{"compound": "non-crystalline InGaZnO4 formed by cooling at 3 kelvin per picosecond", "system": "O atom (of a hydroxyl; neighbours Ga at 2.04 Å (which has 5 O), Zn at 2.16 Å (5 O), In at 2.18 Å (6 O); H at 1.001 Å; 1.0 Å from the defect) at interstitial H (charge +1; as a hydroxyl; nearest metals Zn at 2.3 Å, Ga at 2.4 Å, Zn at 2.4 Å, In at 2.6 Å and Zn at 2.7 Å), smeared by 1 eV, energy axis anchored to the peak position measured for ZnO", "method": "LAK with a full core hole on r2SCAN geometries", "remark": "not checked against measurements; a learned potential made the glass", "σ_peak of the O K-edge absorption (single peak) [Mb]": 1.23}
{"compound": "amorphous indium gallium oxide with an atomic In:Ga ratio of 1:5", "system": "O atom (of a hydroxyl; neighbours Ga at 1.93 Å (which has 4 O), Ga at 2.03 Å (5 O), In at 2.46 Å (6 O); H at 0.997 Å; 1.0 Å from the defect) at interstitial H (charge +1; as a hydroxyl; nearest metals Ga at 2.5 Å, In at 2.6 Å, Ga at 2.6 Å, Ga at 2.7 Å and In at 2.8 Å), smeared by 1 eV, energy axis anchored to the peak position measured for ZnO", "method": "r2SCAN with a full core hole", "remark": "not checked against measurements; a learned potential made the glass", "oxygen K-edge photoabsorption cross section at peak 1 of 2 [Mb]": 1.06, "peak absorption cross section at the oxygen K edge (2nd peak out of 2) [Mb]": 1.48}
{"compound": "a-In–Ga–Zn–O with cation ratio In:Ga:Zn = 2:1:1", "system": "O atom (of a hydroxyl; neighbours In at 2.13 Å (which has 4 O), In at 2.39 Å (6 O), In at 2.57 Å (6 O); H at 0.968 Å; 0.97 Å from the defect) at interstitial H (charge +1; as a hydroxyl; nearest metals In at 2.6 Å, In at 2.8 Å, In at 2.8 Å, In at 3.0 Å and Ga at 3.1 Å), smeared by 1 eV, energy axis anchored to the peak position measured for ZnO", "method": "r2SCAN with a full core hole", "remark": "not checked against measurements; a learned potential made the glass", "oxygen K-edge photoabsorption cross section at peak 1 of 2 [Mb]": 1.54, "peak absorption cross section at the oxygen K edge (2nd peak out of 2) [Mb]": 0.49}
{"compound": "a-In–Ga–Zn–O with cation ratio In:Ga:Zn = 3:2:1", "system": "O atom (neighbours Ga at 1.86 Å (which has 4 O), Ga at 1.98 Å (5 O), In at 2.18 Å (6 O), In at 2.26 Å (5 O); 3.97 Å from the defect) at an O vacancy (charge 0; the missing O was bonded to 2 In and 1 Ga; nearest metals In at 1.7 Å, In at 1.9 Å, Ga at 2.6 Å, Ga at 3.1 Å and Ga at 3.4 Å), smeared by 1 eV, energy axis anchored to the peak position measured for ZnO", "method": "r2SCAN with half a core hole", "remark": "not checked against measurements; a learned potential made the glass", "oxygen K-edge photoabsorption cross section at peak 1 of 4 [Mb]": 1.17, "peak absorption cross section at the oxygen K edge (2nd peak out of 4) [Mb]": 0.91, "peak absorption cross section σ_peak at the oxygen K edge (3rd peak out of 4) [Mb]": 0.87, "oxygen K-edge X-ray absorption cross section at peak 4 of 4 [Mb]": 0.79}